DFT results

Compound & Symmetry & System & Functional & Remark & Result \\
\hline
cubic ordered BaTe0.25Se0.75 & Pm-3m & - & PBE+D4 & - & energy of formation -1.98 eV/atom \\
tetragonal TaScO4 & I-4m2 & - & r²SCAN & - & lattice constant a 3.933 Å; lattice constant c 10.28 Å; density 6.057 g/cm³; mean distance to the nearest neighbour 1.994 Å; shortest distance between two atoms 1.974 Å \\
rhombohedral In2Y3N5 & R-3m & Pb_In, on 1 of 6 sublattice sites & PBEsol & - & calculated widest gap near the Fermi level 0.605 eV; calculated gap between filled and empty levels 0.000 eV \\
cubic AlMn3C & Pm-3m & - & r²SCAN & doubtful & volume 12.4 Å³/atom \\
rhombohedral Sn2MoS6 & R-3 & sheet, 2L & LDA & doubtful: the cells may differ in a second way, such as a distortion that only some of them made, so their differences needn't come from the stated change & cleavage energy 0.16 J/m2 \\
orthorhombic ordered Mg0.5Cd0.5SO4 & Amm2 & - & PBEsol & doubtful: the cell and its end members may not have kept one structure & energy of mixing from MgSO4 and CdSO4 in the Cmcm structure 24.15 meV/atom \\
AgTlTe & Pnma & (010) surface, 9.9 Å film & HSE06@PBE & doubtful: the cells may differ in a second way, such as a distortion that only some of them made, so their differences needn't come from the stated change & calculated band gap 1.81 eV \\
rhombohedral ordered Ga0.5Al0.5P & R3m & neutral V_P (next to 1 Al and 3 Ga), 28-atom supercell & PBEsol & - & mean outward shift of the defect site's first shell of neighbours -0.212 Å; largest shift of a host atom 0.345 Å \\
cubic La4As3N & Pm-3m & - & PBE & - & volume 27.3 Å³/atom \\
monoclinic NaKGeAs2 & C2 & - & HSE06@PBE & - & calculated band gap 1.36 eV \\
orthorhombic NiPdGe2 & Pmc2_1 & - & r²SCAN & - & volume 14.7 Å³/atom \\
monoclinic Al4ScYN6 & Cm & - & PBE & - & mean electron mass 0.77 m_e \\
rhombohedral ordered Si0.5Ge0.25Sn0.25 (11-20) & R3m & 4.1 Å slab, dangling bonds saturated with H & HSE06 & - & calculated smallest direct gap 2.742 eV \\
trigonal SnHgN2 & P3m1 & - & PET-OMat-S (machine-learned potential) & - & shear modulus (Hill average) 33.99 GPa; Young's modulus (Hill average) 91.35 GPa; elastic constant C11 138.5 GPa; elastic constant C12 81.19 GPa; elastic constant C13 62.02 GPa; elastic constant C33 193.6 GPa \\
orthorhombic TiHfN & Cmmm & neutral Ti_Hf, 24-atom supercell & PBEsol & - & density of states within about 0.4 eV of the Fermi level 0.492 states/eV per atom \\
Al4P2AsSb & Cm & - & HSE06@PBE & - & calculated band gap 1.42 eV \\